{"compound": "AlTaO4", "space_group": "Pbcn", "system": "O vacancy", "method": "the study of a defect (r²SCAN, against HSE06's band edges)", "O vacancy formation energy under O-poor conditions with the Fermi level at mid-gap [eV]": -0.32}